formula	system	method	remark	result
GaN capped with Si3N4 on its polar surfaces	interstitial H (charge +1; 1.9 Å into the amorphous Si3N4 from the interface at the N face (000-1) of GaN; nearest its centre are H at 0.0 Å, N at 1.0 Å and H at 1.7 Å) in a stack	PBEsol on HSE06 geometries	atoms' shifts narrowly missed their lab check; one small model of the interface	defect-induced initial-state N 1s core-level shift for one atom 1.0 Å from the defect center -0.16 eV; defect-induced initial-state Si 2p core-level shift for one atom 2.3 Å from the defect center -0.30 eV; defect-induced initial-state N 1s core-level shift for one atom 2.4 Å from the defect center 0.92 eV; defect-induced initial-state N 1s core-level shift for one atom 2.6 Å from the defect center 0.42 eV; defect-induced initial-state Si 2p core-level shift for one atom 2.9 Å from the defect center 0.45 eV; defect-induced initial-state Si 2p core-level shift for one atom 3.0 Å from the defect center 0.49 eV
Al0.25Ga0.75N capped with Si3N4 on its polar surfaces	N vacancy (charge +1; 4.0 Å into the amorphous Si3N4 from the interface at the N face (000-1) of Al0.25Ga0.75N; nearest its centre are Si at 1.3 Å, N at 2.1 Å and Si at 2.2 Å) in a stack	PBEsol on HSE06 geometries	atoms' shifts narrowly missed their lab check; one small model of the interface	defect-induced initial-state N 1s core-level shift for one atom 2.7 Å from the defect center 0.64 eV; defect-induced initial-state N 1s core-level shift for one atom 2.8 Å from the defect center 0.59 eV; defect-induced ΔE_B(N 1s) (initial state, averaged over 2 atoms 3.0 Å from the defect center, lower of 2 distinct values there) 0.39 eV; defect-induced chemical shift of the nitrogen 1s binding energy (initial state, one atom, higher-valued of 2 environments at 3.0 Å from the defect centre) 0.49 eV; defect-induced initial-state Si 2p core-level shift for one atom 3.0 Å from the defect center 0.80 eV; defect-induced initial-state Si 2p core-level shift for one atom 3.1 Å from the defect center 0.40 eV